DFT results

When a (111) superlattice of perovskite SrTiO3 and LaScO3 (3 and 1 cation planes in turn, stress-free) is calculated with PBEsol (remark: not checked against measurements), the E − 0.75 E(perovskite SrTiO3) − 0.25 E(perovskite LaScO3) is 22.8 meV per formula unit.